Simulation summary

LAK ΔSCF on r2SCAN geometries run on amorphous InGaZnO4 (cooled at 270 K/ps), In atom (with a share of the trapped electrons; neighbours O at 2.13, 2.21, 2.25, 2.55 and 2.56 Å; nearest metal Ga at 2.62 Å; 2.05 Å from the defect) at an O vacancy holding one H (charge -1; as H on metal; the missing O was bonded to 1 In, 1 Ga and 2 Zn; nearest metals Zn at 1.8 Å, In at 2.0 Å, Ga at 2.2 Å, Zn at 2.3 Å and In at 3.4 Å) (remark: not checked against measurements; a learned potential made the glass; it may ionize in a larger cell; metals trap two of the electrons, and in HSE06 such forms are almost never as stable as charge +1; includes a lasting rearrangement of the glass; without the cell's charged background, about 0.2 eV higher per unit of positive charge) finished: In 3d XPS binding energy shift vs. the mean over In atoms in the defect-free film = -0.61 eV